Simulation summary

Ta-decorated Σ9 (221)[11̄0] symmetric tilt grain boundary in fcc Ir, solute coverage 1.13 atoms/nm² by RPBE (remark: the same calculation in r2SCAN missed its lab check) → ΔE_seg of the lowest-energy segregation site vs. the most stable bulk Ir site (negative = favourable) -0.24 eV